Relaxed structures from a DFT study of Cu at the Σ9 (114)[1-10] symmetric tilt grain boundary in fcc Rh

They can include metastable forms and reference structures, such as a clean host or a free molecule. Learned potentials proposed many of the starting structures, and made any amorphous part.

A bicrystal and its third vector (CuRh215), relaxed in r2SCAN:
216
Lattice="10.7498 0 0 5.3749 11.4019 0.0069 0 0.0148 24.4868" pbc="T T T"
Rh 3.359 2.841 0.065
Rh 6.047 2.842 0.066
Rh 8.734 2.842 0.066
Rh 11.422 2.841 0.065
Rh 6.047 10.678 0.658
Rh 8.734 10.678 0.658
Rh 11.422 10.679 0.657
Rh 14.109 10.679 0.657
Rh 3.359 6.331 1.078
Rh 6.047 6.328 1.08
Rh 8.734 6.328 1.08
Rh 11.421 6.331 1.078
Rh 2.016 1.372 1.725
Rh 4.704 1.373 1.727
Rh 7.39 1.377 1.729
Rh 10.077 1.373 1.727
Rh 2.014 4.124 2.221
Rh 4.701 4.121 2.222
Rh 7.389 4.121 2.23
Rh 10.077 4.121 2.223
Rh 6.045 8.622 2.241
Rh 8.734 8.622 2.241
Rh 11.421 8.623 2.24
Rh 14.107 8.623 2.24
Rh 6.048 11.059 3.196
Rh 8.733 11.059 3.196
Rh 11.422 11.061 3.195
Rh 14.109 11.061 3.194
Rh 4.702 6.618 3.372
Rh 7.391 6.62 3.372
Rh 10.079 6.617 3.372
Rh 12.765 6.618 3.373
Rh 3.357 2.265 3.842
Rh 11.423 2.265 3.842
Rh 6.042 2.265 3.851
Rh 8.738 2.265 3.851
Rh 4.701 9.163 4.442
Rh 7.39 9.165 4.444
Rh 10.08 9.163 4.443
Rh 12.765 9.163 4.444
Rh 6.046 4.728 4.65
Rh 8.734 4.728 4.65
Rh 3.357 4.724 4.654
Rh 11.422 4.724 4.654
Rh 2.016 0.378 5.329
Rh 4.7 0.374 5.328
Rh 7.39 0.377 5.325
Rh 10.081 0.374 5.327
Rh 6.046 7.223 5.625
Rh 8.735 7.223 5.625
Rh 11.423 7.221 5.625
Rh 14.108 7.221 5.625
Rh 2.015 2.848 6.13
Rh 4.703 2.848 6.12
Rh 10.077 2.848 6.12
Rh 7.39 2.851 6.122
Rh 6.04 9.869 6.628
Rh 8.741 9.869 6.628
Rh 11.423 9.878 6.626
Rh 14.108 9.878 6.626
Rh 4.696 5.318 6.929
Rh 7.39 5.323 6.922
Rh 10.084 5.318 6.929
Rh 12.765 5.315 6.937
Rh 0.675 0.973 7.602
Rh 3.356 0.973 7.602
Rh 6.047 0.976 7.595
Rh 8.735 0.975 7.595
Rh 4.698 7.931 7.809
Rh 7.391 7.944 7.805
Rh 10.084 7.931 7.809
Rh 12.765 7.933 7.809
Rh 3.36 3.431 8.413
Rh 6.045 3.436 8.396
Rh 8.736 3.436 8.396
Rh 11.422 3.43 8.414
Rh 7.39 10.48 8.876
Rh 10.08 10.488 8.88
Rh 12.765 10.488 8.88
Rh 15.45 10.487 8.879
Rh 6.046 6.044 9.047
Rh 8.734 6.044 9.047
Rh 3.351 6.035 9.062
Rh 11.429 6.035 9.061
Rh 2.016 1.577 10.022
Rh 4.698 1.588 10.03
Rh 7.391 1.578 10.033
Rh 10.085 1.588 10.029
Rh 6.046 8.483 10.006
Rh 8.736 8.483 10.006
Rh 11.426 8.48 10.01
Rh 14.106 8.48 10.01
Rh 4.724 4.329 10.513
Rh 7.391 4.329 10.514
Rh 10.057 4.329 10.514
Cu 12.766 4.337 10.504
Rh 6.045 10.77 11.174
Rh 8.735 10.77 11.174
Rh 11.42 10.774 11.175
Rh 14.11 10.774 11.175
Rh 3.358 6.42 11.579
Rh 6.046 6.431 11.579
Rh 8.734 6.431 11.579
Rh 11.422 6.419 11.579
Rh 3.351 2.909 12.156
Rh 6.042 2.883 12.191
Rh 8.738 2.883 12.191
Rh 11.428 2.91 12.156
Rh 4.701 8.558 12.315
Rh 7.39 8.566 12.311
Rh 10.078 8.558 12.315
Rh 12.764 8.559 12.315
Rh 7.39 0.749 12.889
Rh 2.015 0.767 12.871
Rh 4.696 0.756 12.888
Rh 10.084 0.756 12.887
Rh 4.704 5.105 13.327
Rh 7.39 5.1 13.325
Rh 10.076 5.106 13.327
Rh 12.765 5.11 13.315
Rh 6.046 10.056 13.95
Rh 8.734 10.056 13.95
Rh 11.418 10.06 13.954
Rh 14.111 10.06 13.954
Rh 2.016 2.815 14.46
Rh 4.699 2.808 14.477
Rh 7.391 2.806 14.482
Rh 10.082 2.808 14.477
Rh 6.048 7.306 14.473
Rh 8.734 7.307 14.473
Rh 11.422 7.307 14.477
Rh 14.11 7.308 14.477
Rh 2.015 0.372 15.418
Rh 4.7 0.369 15.427
Rh 7.391 0.369 15.429
Rh 10.08 0.369 15.427
Rh 3.357 4.808 15.616
Rh 6.046 4.809 15.616
Rh 8.735 4.809 15.615
Rh 11.424 4.808 15.615
Rh 4.704 9.167 16.08
Rh 7.391 9.168 16.075
Rh 10.078 9.166 16.08
Rh 12.766 9.165 16.076
Rh 3.357 2.266 16.677
Rh 6.044 2.265 16.679
Rh 8.737 2.266 16.679
Rh 11.424 2.266 16.677
Rh 4.702 6.706 16.893
Rh 7.389 6.705 16.892
Rh 10.077 6.706 16.893
Rh 12.764 6.704 16.892
Rh 6.048 11.054 17.558
Rh 8.731 11.054 17.558
Rh 11.42 11.053 17.559
Rh 14.109 11.053 17.559
Rh 2.016 4.205 17.867
Rh 4.702 4.205 17.866
Rh 7.391 4.204 17.866
Rh 10.079 4.205 17.866
Rh 6.047 8.581 18.36
Rh 8.734 8.581 18.361
Rh 11.422 8.582 18.362
Rh 14.109 8.582 18.362
Rh 2.015 1.553 18.861
Rh 4.701 1.553 18.86
Rh 7.39 1.553 18.859
Rh 10.079 1.553 18.861
Rh 3.36 6.11 19.164
Rh 6.047 6.108 19.163
Rh 8.734 6.109 19.163
Rh 11.422 6.11 19.164
Rh 7.391 10.457 19.831
Rh 10.078 10.457 19.832
Rh 12.766 10.458 19.83
Rh 15.454 10.457 19.832
Rh 3.359 3.492 20.048
Rh 6.046 3.493 20.046
Rh 8.734 3.493 20.046
Rh 11.421 3.492 20.048
Rh 4.702 7.998 20.644
Rh 7.389 7.998 20.644
Rh 10.076 7.998 20.643
Rh 12.764 7.999 20.644
Rh 0.671 0.947 21.115
Rh 3.359 0.947 21.115
Rh 6.045 0.948 21.113
Rh 8.734 0.948 21.113
Rh 4.703 5.39 21.294
Rh 7.39 5.39 21.294
Rh 10.077 5.39 21.294
Rh 12.765 5.39 21.295
Rh 2.015 2.951 22.25
Rh 4.703 2.951 22.249
Rh 7.39 2.95 22.248
Rh 10.077 2.951 22.249
Rh 6.046 9.854 22.264
Rh 8.733 9.854 22.265
Rh 11.42 9.854 22.263
Rh 14.108 9.854 22.262
Rh 3.36 7.106 22.761
Rh 6.047 7.106 22.762
Rh 8.734 7.106 22.762
Rh 11.421 7.106 22.761
Rh 2.016 0.656 23.407
Rh 4.703 0.658 23.409
Rh 7.39 0.656 23.407
Rh 10.078 0.658 23.409
Rh 4.703 5.007 23.83
Rh 7.39 5.007 23.83
Rh 10.078 5.007 23.83
Rh 12.766 5.008 23.831
Rh 4.702 8.571 24.425
Rh 7.39 8.571 24.426
Rh 10.079 8.571 24.425
Rh 12.766 8.572 24.423
